Computed values

transition-state theory on optB88-vdW//r2SCAN+rVV10 run on bare TiN(100) surface, reaction ZnEt2 → ZnEt* + Et* (ZnEt2 = diethylzinc) at a full inhibitor layer of butanethiol (bound by BuSH → C4H9S* + ½ H2; 5.6 per nm²), less one molecule per cell,, 1.78 nm² cell, gas at 10 Pa (remark: not checked against measurements; from a constrained structure, not a true saddle; other bonds change too; the inhibitors move aside, over an unknown barrier; the reference layer relaxed to a lower form; the top may be a constrained point on the way into the layer; with estimated vibrations) finished: base-10 logarithm of the unimolecular rate constant from the adsorbed state in s⁻¹ at 250 °C = 3.0
transition-state theory on ωB97M-V//r2SCAN+rVV10 run on amorphous HfO₂ surface bearing 6.7 OH groups per nm², reaction [C7H17NO2Si]H* + Hf(NMe2)4 → [C7H17NO2Si]Hf(NMe2)3* + HNMe2 (Hf(NMe2)4 = tetrakis(dimethylamido)hafnium) at a full inhibitor layer of (3-aminopropyl)triethoxysilane (bound by APTES + H* → SiC7H18NO2* + C2H6O; 1.7 per nm²), less one molecule per cell,, 1.19 nm² cell, gas at 10 Pa (remark: not checked against measurements; one patch of a glass that a learned potential made; the reference layer relaxed to a lower form; with estimated vibrations) finished: base-10 logarithm of the unimolecular rate constant from the adsorbed state in s⁻¹ at 250 °C = -4.7
transition-state theory on optB88-vdW//r2SCAN+rVV10 run on clean W(110) surface, reaction [C6H5N]H* + Mo(NMe2)4 → [C6H5N]Mo(NMe2)3* + HNMe2 (Mo(NMe2)4 = tetrakis(dimethylamido)molybdenum) at a full inhibitor layer of aniline (bound by aniline → C6H6N* + ½ H2; 2.7 per nm²), less one molecule per cell,, 1.48 nm² cell, gas at 10 Pa (remark: not checked against measurements; its electronic state is in doubt; with estimated vibrations) finished: base-10 logarithm of the unimolecular rate constant from the adsorbed state in s⁻¹ at 250 °C = -0.8
transition-state theory on ωB97M-V//r2SCAN+rVV10 run on amorphous SiO₂ surface bearing 4.1 OH groups per nm², reaction O-[C3H9Si]* + Cu(hfac)2 → O-Cu(hfac)* + [C3H9Si]hfac (Cu(hfac)2 = bis(hexafluoroacetylacetonato)copper) at a full inhibitor layer of (dimethylamino)trimethylsilane (bound by SiMe3(NMe2) + H* → SiC3H9* + C2H7N; 2.8 per nm²), less one molecule per cell,, 1.45 nm² cell, gas at 10 Pa (remark: not checked against measurements; from a constrained structure, not a true saddle; one patch of a glass that a learned potential made; the slab has a lower form; with estimated vibrations) finished: base-10 logarithm of the unimolecular rate constant from the adsorbed state in s⁻¹ at 250 °C = -6.2
transition-state theory on optB88-vdW//r2SCAN+rVV10 run on clean Cu(111) surface, reaction HfCl4 → HfCl3* + Cl* at a full inhibitor layer of pyridine (bound by pyridine → C5H4N* + ½ H2; 4.7 per nm²), less one molecule per cell,, 1.48 nm² cell, gas at 10 Pa (remark: not checked against measurements; from a constrained structure, not a true saddle; the inhibitors move aside, over an unknown barrier; the top may be a constrained point on the way into the layer; with estimated vibrations) finished: base-10 logarithm of the unimolecular rate constant from the adsorbed state in s⁻¹ at 250 °C = 9.9, log10 of the reverse rate constant in s⁻¹ at 250 °C = 12.0